When the reaction NiCp2(g) + SiH3CH3(g) → NiSi(s) + 11/5 CpH(g) + 7/5 H2(g) is calculated with optB88-vdW//rev-vdW-DF2 (remark: this method missed its lab check, putting depositions too far uphill), the electronic reaction energy is -1.00 eV, the reaction free energy with each gas at 1 bar (200 °C) is -1.93 eV, the reaction free energy with each gas at 1 bar (300 °C) is -2.11 eV and the reaction free energy with each gas at 1 bar (400 °C) is -2.29 eV.